DFT results

According to r2SCAN+rVV10, Cu₂NiAg₃Al₂ (Pm) (remark: doubtful: it includes the strain energy of another functional's geometry) has an excess enthalpy over a mechanical mixture of Pmm2 Cu₃Ag₃Al₂ and Pmm2 Ni₃Ag₃Al₂ of -6.89 meV/atom.